Computed values

MACE-MPA-0 (machine-learned potential) run on Al2ScYN4 (C2/m) finished: Hill shear modulus = 105.3 GPa, Young's modulus (Voigt–Reuss–Hill average) = 268.0 GPa, VRH Poisson's ratio = 0.273, polycrystalline longitudinal sound velocity = 8.465 km s⁻¹, isotropic aggregate V_S = 4.733 km s⁻¹, Debye temperature from elastic wave velocities = 710.4 K
MACE-MPA-0 (machine-learned potential) run on Zn2AlFe9 (P-3m1) finished: Hill shear modulus = 49.41 GPa, Young's modulus (Voigt–Reuss–Hill average) = 134.1 GPa, maximum zone-centre vibrational frequency of the computational cell = 307.8 1/cm, alloy formation enthalpy from the Pm-3m parent compounds Fe3Zn and Fe3Al = 5.463 meV atom⁻¹, VRH Poisson's ratio = 0.357, polycrystalline longitudinal sound velocity = 5.417 km s⁻¹
SevenNet-l3i5 (machine-learned potential) run on Cu4ScMg (F-43m) finished: Hill shear modulus = 35.00 GPa, Young's modulus (Voigt–Reuss–Hill average) = 94.68 GPa, single-crystal elastic constant C11 = 139.8 GPa, single-crystal elastic constant C12 = 90.63 GPa, single-crystal elastic constant C44 = 44.35 GPa, VRH Poisson's ratio = 0.352
PET-MAD-S 1.6 (machine-learned potential) run on SrRuRhAs2 (I-4m2) finished: Hill shear modulus = 33.25 GPa, Young's modulus (Voigt–Reuss–Hill average) = 87.38 GPa, single-crystal elastic constant C11 = 167.4 GPa, single-crystal elastic constant C12 = 58.53 GPa, single-crystal elastic constant C13 = 48.57 GPa, single-crystal elastic constant C33 = 92.01 GPa
PET-OMAD-S (machine-learned potential) run on NbW (P4/nmm) finished: Hill shear modulus = 71.53 GPa, Young's modulus (Voigt–Reuss–Hill average) = 192.8 GPa, single-crystal elastic constant C11 = 323.3 GPa, single-crystal elastic constant C12 = 162.9 GPa, single-crystal elastic constant C13 = 154.4 GPa, single-crystal elastic constant C33 = 306.8 GPa
DFT (PBEsol) run on NbLuO4 (P21/c) finished: Hill shear modulus = 89.41 GPa, Young's modulus (Voigt–Reuss–Hill average) = 231.7 GPa, VRH Poisson's ratio = 0.296, polycrystalline longitudinal sound velocity = 6.510 km s⁻¹, isotropic aggregate V_S = 3.506 km s⁻¹
PET-OMat-S (machine-learned potential) run on Mo3Nb2Ta (Cmmm) finished: Hill shear modulus = 57.82 GPa, Young's modulus (Voigt–Reuss–Hill average) = 159.1 GPa, VRH Poisson's ratio = 0.376, polycrystalline longitudinal sound velocity = 5.213 km s⁻¹, isotropic aggregate V_S = 2.324 km s⁻¹, Debye temperature from elastic wave velocities = 304.1 K
EAM (force field) run on CoMo2Ta3 (P4/mmm) finished: Hill shear modulus = 72.85 GPa, Young's modulus (Voigt–Reuss–Hill average) = 194.4 GPa, single-crystal elastic constant C11 = 264.7 GPa, single-crystal elastic constant C12 = 164.1 GPa, single-crystal elastic constant C13 = 159.1 GPa, single-crystal elastic constant C33 = 267.3 GPa
DFT (PBEsol) run on AuSrSi (Pmma) finished: Hill shear modulus = 27.82 GPa, Young's modulus (Voigt–Reuss–Hill average) = 72.96 GPa, Drude plasma energy ħω_p averaged over directions = 4.348 eV, orientation-averaged ρλ product = 18.67 10⁻¹⁶ Ω m², VRH Poisson's ratio = 0.311, polycrystalline longitudinal sound velocity = 3.742 km s⁻¹
HSE06 hybrid DFT run on InPtRhMn (F-43m) (remark: doubtful: the cell is unstable against strain in DFT) finished: Hill shear modulus = 55.20 GPa, Young's modulus (Voigt–Reuss–Hill average) = 148.9 GPa, single-crystal elastic constant C11 = 194.2 GPa, single-crystal elastic constant C12 = 148.6 GPa, single-crystal elastic constant C44 = 98.35 GPa, VRH Poisson's ratio = 0.348
MACE-MPA-0+D3(BJ) (machine-learned potential) run on BiInTl3Ba4As3 (Cm) finished: Hill shear modulus = 17.86 GPa, Young's modulus (Voigt–Reuss–Hill average) = 45.38 GPa, maximum zone-centre vibrational frequency of the computational cell = 131.5 1/cm, alloy formation enthalpy from the Cm parent compounds Ba4Tl3InAs4 and Ba4Tl3InBi4 = 11.85 meV atom⁻¹, VRH Poisson's ratio = 0.271, polycrystalline longitudinal sound velocity = 2.878 km s⁻¹
SevenNet-l3i5 (machine-learned potential) run on In2Al2GaN4As (Imm2) finished: Hill shear modulus = 48.50 GPa, Young's modulus (Voigt–Reuss–Hill average) = 127.3 GPa, VRH Poisson's ratio = 0.312, empirical-model Hv = 7.324 GPa, polycrystalline longitudinal sound velocity = 5.687 km s⁻¹, isotropic aggregate V_S = 2.974 km s⁻¹